First-principles data

Task: estimate the r2SCAN on r2SCAN+rVV10 geometries result for an unsupported (11-20) film of hexagonal (P-3m1) La$_{2}$O$_{3}$, 8 cation layers thick (reference cell for hkl: 3.9 × 3.9 × 6.1 Å, adsorbate loading per face: 2 HF per 41 Å²) (remark: not checked against measurements).
Answer: E$_{surf}$ (mean of both faces, relative to the crystal and free HF at 0 K) -0.84 J m-2, energy with respect to hexagonal bulk (P-3m1) and isolated HF molecules at 0 K -271.5 meV per cation and E$_{ads}$ per HF on the clean slab (negative if exothermic) -2.539 eV

Task: estimate the LAK on r2SCAN geometries result for an O atom (bonded to 4 In; 2.76 Å from the defect) at an O vacancy holding one H (charge -1; as H on metal; the missing O was bonded to 3 In; nearest metals In at 1.8 Å, In at 2.0 Å, In at 3.0 Å, In at 3.5 Å and Zn at 3.5 Å) in amorphous In-Zn oxide (In:Zn = 2:1) (remark: such values missed their lab check; a learned potential made the glass; it may ionize in a larger cell; metals trap two of the electrons, and in HSE06 such forms are almost never as stable as charge +1; includes a lasting rearrangement of the glass).
Answer: ¹⁷O C_Q -1.55 MHz

Q: What does optB88-vdW//rev-vdW-DF2 give for the reaction Cu(acac)2(g) + 2 AlH3(N(CH3)3)(g) → Cu(s) + 2 AlH2(acac)(g) + 2 N(CH3)3(g) + H2(g) (acac: acetylacetonate) (remark: this method missed its lab check, putting depositions too far uphill)?
A: The electronic reaction energy ΔE$_{r}$ is -3.29 eV, the free energy of reaction, ΔG$_{r}$, at 200 °C and a partial pressure of 1 bar for each gas is -4.71 eV, the free energy of reaction, ΔG$_{r}$, at 300 °C and a partial pressure of 1 bar for each gas is -4.98 eV and the free energy of reaction, ΔG$_{r}$, at 400 °C and a partial pressure of 1 bar for each gas is -5.24 eV.

Q: What does r²SCAN give for calcium and tantalum co-doped Hf$_{0.5}$Zr$_{0.5}$O$_{2}$, monoclinic P21/c polymorph, 6.25% and 12.5% of cation sites respectively (fully relaxed, single Hf$_{13}$Zr$_{13}$Ta$_{4}$Ca$_{2}$O$_{64}$ SQS) (remark: not checked against measurements)?
A: The calculated electronic band gap (counting any defect levels) is 4.04 eV.

Task: estimate the binary-encounter-Bethe (BEB) theory on G0W0 levels//ωB97X-D3(BJ) result for gaseous Te(iPr)Cl (name: chloro(isopropyl)tellurium) (remark: this method missed its lab check).
Answer: maximum total electron-impact ionization cross section 17.9 Å²

Q: What does LAK on r2SCAN geometries give for an O atom (bonded to 1 Ga and 3 Zn; to 1 Ga and 2 Zn without the defect; 2.76 Å from the defect) at an O vacancy with one H 3.9 Å away (charge -1; as H on metal; the missing O was bonded to 3 Ga; the metals nearest to the vacant site are Ga at 1.3 Å, Ga at 1.5 Å, Zn at 1.8 Å, Zn at 3.2 Å and Zn at 3.3 Å) in amorphous Ga-Zn mixed oxide with a molar Ga-to-Zn ratio of 1:1 (remark: such values missed their lab check; a learned potential made the glass; metals trap two of the electrons)?
A: The ¹⁷O C_Q is 4.00 MHz.

Q: What does PBEsol give for the band of the wag of NH2 bonded to Al (mixed with the rock of NH2 bonded to Al; the higher in wavenumber of 2 such; one mode per cell) at the reacting site after the step N-H* + HfCl4 → N-HfCl3* + HCl on AlN(10-10) with 1 ML NH$_{2}$ atop surface Al and 1 ML H atop surface N (one per site) (A$_{cell}$ = 0.9 nm²) (remark: not checked against measurements; the product may have lower forms; rough, from few k-points)?
A: The I$_{IR}$ per cell (in-plane, x + y) is 67 km/mol.

Q: What does transition-state theory on RPBE//r2SCAN+rVV10 give for the etch step (*Si)(*SiH)2SiI + I(g) → (*SiH)2SiI2 + *Si• (I• breaking the Si-Si back bond) on Si(110) with every top Si atom bearing a single H (A = 1.25 nm² per surface cell) (remark: r2SCAN+rVV10 missed its lab check on barriers; semilocal DFT tends to lower or remove radicals' barriers; without the halogen atom's spin-orbit coupling)?
A: The log10 of the rate of passing over the activation barrier in s⁻¹ per available site, gas reactant at 1 Torr, 25 °C is -6.7, the log10 of the rate of passing over the activation barrier in s⁻¹ per available site, gas reactant at 1 Torr, 250 °C is -1.9 and the log10 of the rate of passing over the activation barrier in s⁻¹ per available site, gas reactant at 1 Torr, 600 °C is 0.6.